First-principles data

Compound; Symmetry; System; Method; Result
Li4BaMgSi2; Pmm2; -3.6% biaxial strain in the (100) plane; PBEsol; "longest Mg–X distance (X = first-shell neighbor) 3.272 Å; strain along the (100) plane normal 1.691 %"
MgCd7Se3Te5; No. 8; uniaxially strained by +0.5% along [010]; PBE; "longest Mg–X distance (X = first-shell neighbor) 2.857 Å; strain averaged over the two transverse directions -0.167 %"
MgZnSi2N4; No. 4; uniaxially strained by +1.6% along [100]; PBEsol; "longest Mg–X distance (X = first-shell neighbor) 2.116 Å; strain averaged over the two transverse directions -0.398 %"
Mg3Zn2CdO6; Pm; -0.8% uniaxial strain along [010]; r²SCAN; "longest Mg–X distance (X = first-shell neighbor) 2.002 Å; strain averaged over the two transverse directions 0.280 %"
MgSnO2; No. 74; uniaxially strained by -2.4% along [010]; r²SCAN+D3(BJ); "longest Mg–X distance (X = first-shell neighbor) 1.974 Å; strain averaged over the two transverse directions 0.971 %"
MgCdZnO3; No. 8; at 12 gigapascals; PBEsol; "longest Mg–X distance (X = first-shell neighbor) 1.915 Å; dilatation ΔV/V -7.890 %"
MgZn3O4; Cm; +3% uniaxial strain along [001]; PBE; "longest Mg–X distance (X = first-shell neighbor) 2.005 Å; strain averaged over the two transverse directions -1.048 %"
Mg2SnSiN4; C2; +1.2% biaxial strain in the (001) plane; r²SCAN; "longest Mg–X distance (X = first-shell neighbor) 2.139 Å; strain along the (001) plane normal -0.981 %"
inverse spinel MgGa2O4; Imma; -; PBEsol; longest Mg–X distance (X = first-shell neighbor) 2.062 Å
Mg2GeSiN4; Pc; -0.75% uniaxial strain along [010]; PBE; "longest Mg–X distance (X = first-shell neighbor) 2.125 Å; strain averaged over the two transverse directions 0.197 %"
MgCuZn; Imma; -; PBEsol; longest Mg–X distance (X = first-shell neighbor) 3.095 Å
Mg2Cu; No. 70; uniaxially strained by -1% along [010]; r²SCAN; "longest Mg–X distance (X = first-shell neighbor) 3.390 Å; strain averaged over the two transverse directions 0.252 %"
Mg2CdCaSe4; No. 8; (001) plane strained biaxially by +2%; r²SCAN; "longest Mg–X distance (X = first-shell neighbor) 2.664 Å; strain along the (001) plane normal -2.538 %"
clinopyroxene magnesium metagermanate; -; at 1.5 gigapascals; PBE; "longest Mg–X distance (X = first-shell neighbor) 2.211 Å; dilatation ΔV/V -1.330 %"
MgZn2O3; No. 44; uniaxially strained by +1% along [010]; PBE; "longest Mg–X distance (X = first-shell neighbor) 1.990 Å; strain averaged over the two transverse directions -0.355 %"
magnesium metavanadate; No. 12; uniaxially strained by +1.6% along [100]; PBEsol; "longest Mg–X distance (X = first-shell neighbor) 2.186 Å; strain averaged over the two transverse directions -0.120 %"